First-principles data

1. BaTaTe₃ [P6₃/mmc]: GGA-PBEsol formation energy per atom -0.8 eV per atom
2. Pt2AgCu3 [Pm]: GGA-PBE formation energy per atom -0.1 eV per atom
3. monoclinic Cu₂GeS₃ [Cc]: GGA-PBEsol (remark: doubtful: it includes the strain energy of another functional's geometry) formation energy per atom -0.4 eV per atom [experiment: formation enthalpy = -213.7 kJ/mol, or -0.3691 eV/atom (298 K, EMF)]
4. GeSn5N8 [F-43m]: GGA-PBE (remark: doubtful: it includes the strain energy of another functional's geometry) formation energy per atom 0.4 eV per atom